Compound	Symmetry	Case	Theory	Calculated E_gap [eV]
CoBr3 (cobalt(III) bromide)	No. 12	on the lattice of IrBr3	SOGGA11-X	4.3
MgZnSe2	No. 31	on the lattice of MgCdSe2	HSE06	2.0